First-principles data

near-interfacial V_O defect containing 2 added F atoms, a-HfO2 on a-SiO2, 1.2 Å into the amorphous HfO2 from interface 1 by DFT-r2SCAN (remark: one site in one model; a nearby site is lower; a lower state of another sort isn't counted; a lower structure may be missing; includes a wider rearrangement of the stack; not checked against measurements) => E_bind (>0 if bound) with respect to 2 separate F_i at 4.7 Å inside a-HfO2, EF at the a-HfO2 valence-band maximum 2.62 eV